Sr$_3$Pd$_4$H$_{12}$ (P$\bar{6}$m2, hexagonal) by r2SCAN => formation energy from the elements -0.40 eV/atom
Hf$_7$SnO$_{16}$ (P1, triclinic) by r2SCAN => formation energy from the elements -3.54 eV/atom
CaY3Al8 (R3m) by r2SCAN => formation energy from the elements -0.52 eV/atom
Li$_2$SrBr$_4$ (C2/m, monoclinic) by r2SCAN => formation energy from the elements -2.00 eV/atom
Sr3Cu3Mn2O4Se3 (Pm) by r2SCAN => formation energy from the elements -1.73 eV/atom
K$_5$Mo$_4$AsO$_{16}$ (P$\bar{1}$, triclinic) by r2SCAN => formation energy from the elements -2.15 eV/atom
L12 Ti3Al (Pm-3m) by r2SCAN => formation energy from the elements -0.27 eV/atom [experimental value: Ti3Al (ε): formation enthalpy = -110 kJ/mol, or -0.286 eV/atom]
weberite-type La$_3$TaO$_7$ by r2SCAN+rVV10 => formation energy from the elements -3.69 eV/atom